Simulation summary

compound; symmetry; case; method; remark; result
As–Au pair (neutral atoms, isolated); -; most stable electronic state found, E = 0 for the dissociated atoms; scalar-relativistic ωB97M-V; not checked against measurements; "interaction energy ΔE_int at 0.8 Å 550.1 eV; interaction energy ΔE_int at 0.9 Å 340.5 eV; interaction energy ΔE_int at 1 Å 213.3 eV; interaction energy ΔE_int at 1.1 Å 132.6 eV; interaction energy ΔE_int at 1.2 Å 82.39 eV; interaction energy ΔE_int at 1.3 Å 51.09 eV"
amorphous SiO2 with 4.1 OH per nm²; -; "reaction Ru(dmbd)(CO)3 → Ru(dmbd)(CO)2* + CO (Ru(dmbd)(CO)3 = tricarbonyl(2,3-dimethylbutadiene)ruthenium) at a full inhibitor layer of trimethoxy(propyl)silane (bound by Si(nPr)(OMe)3 + H* → SiC5H13O2* + CH4O; 2.8 per nm²), less one molecule per cell,, 1.45 nm² cell"; optB88-vdW//r2SCAN+rVV10; "not checked against measurements; a spectator ligand has slipped on or left its metal; one patch of a glass that a learned potential made; the separated products may be too high; the slab has a lower form"; E(separated products) − E(separated reactants) 1.60 eV
sinoite (Si₂N₂O); -; iron substituting for silicon (Fe_Si), charge 0, spin 2, about C1 symmetry, nucleus: O with 1 Si at 1.62 Å and 1 Fe at 1.77 Å, 1.77 Å from the atom with the most spin; r2SCAN on HSE06 geometries; -; "¹⁷O C_Q -4.18 MHz; spin density integrated over the atom's Voronoi cell 0.147 electrons"
the aqueous half-reaction [VOF2(HF)(H2O)2]⁺ + H⁺ + e⁻ ⇌ [VF3(H2O)3]⁺; -; -; ωB97M-V/SMD//B3LYP-D4 with no outer waters; "this method missed its lab check; the method's mean absolute error on like measurements is 0.49 V"; standard reduction potential on the SHE scale 1.62 V
gas-phase reaction SiH → Si + H; -; -; a collision-limit estimate on ωB97M-V//PBE0-D3(BJ); not checked against measurements; "maximum possible log10 k∞ at 200 °C, k∞ in s⁻¹ -18.4; maximum possible log10 k∞ at 300 °C, k∞ in s⁻¹ -12.6; maximum possible log10 k∞ at 400 °C, k∞ in s⁻¹ -8.4"
InGaZnO₄ (amorphous); -; Zn atom (bonded to 4 O at 1.88 to 2.01 Å), pristine, quenched model 2; HSE06 on r2SCAN geometries; "such values missed their lab check; a learned potential made the glass"; electric quadrupole interaction constant C_Q(⁶⁷Zn) 20.1 MHz
monoclinic ZrO2; P21/c; interstitial H next to interstitial H, charge +1, spin 1/2, about C1 symmetry, nucleus: Zr with 7 O at 2.07 to 2.27 Å, 3.25 Å from the atom with the most spin; r2SCAN on HSE06 geometries; this charge is never the stable one; spin density integrated over the atom's Voronoi cell 0.139 electrons
organosilicate glass (SiCOH) with CH2 as a quarter of its bridges (modelled as Si32C16O48H32); -; one HCl molecule, at one cell's lowest site, centred 3.13 Å from the nearest atom of the undisturbed glass, closest contact H to O 1.82 Å; rev-vdW-DF2 on r2SCAN+rVV10 geometries; "not checked against measurements; the glass is a bond-switching model"; binding energy of the dissolved species in the host (free gas as zero, negative if bound) -0.50 eV